Computed values

## Zn2Rh2La3Si4 (space group Immm, #71)
r²SCAN results
mean imaginary part of the interband dielectric function from 800 to 2500 nm: 27

## La2AgZn16 (space group R3m)
r²SCAN results
mean imaginary part of the interband dielectric function from 800 to 2500 nm: 52

## Cu2ScLa2 (space group P4/mbm, #127)
r²SCAN results
mean imaginary part of the interband dielectric function from 800 to 2500 nm: 53

## Sr3Pd2Bi3 (space group Cmcm)
r2SCAN+rVV10 results
mean imaginary part of the interband dielectric function from 800 to 2500 nm: 15

## W3Ti (space group P4/mmm, #123)
r²SCAN results
mean imaginary part of the interband dielectric function from 800 to 2500 nm: 29

## IrNiFe2 (space group I4/mmm, #139)
r²SCAN results
mean imaginary part of the interband dielectric function from 800 to 2500 nm: 41

## Ga3MoMg2 (space group Cmcm, #63)
r²SCAN results
mean imaginary part of the interband dielectric function from 800 to 2500 nm: 17

## ZnHf3N2 (space group P63/mmc)
r²SCAN results
mean imaginary part of the interband dielectric function from 800 to 2500 nm: 39

## Pt2SbS4 (space group I41/a, #88)
r²SCAN results
mean imaginary part of the interband dielectric function from 800 to 2500 nm: 7.7

## Ga2Ca2Si (space group C2/m, #12)
r²SCAN results
mean imaginary part of the interband dielectric function from 800 to 2500 nm: 18

## AuLaSb2 (space group P4/nmm, #129)
r2SCAN+rVV10 results
mean imaginary part of the interband dielectric function from 800 to 2500 nm: 17

## Rh4Ni4Fe (space group I4/mmm, #139)
r²SCAN results
mean imaginary part of the interband dielectric function from 800 to 2500 nm: 67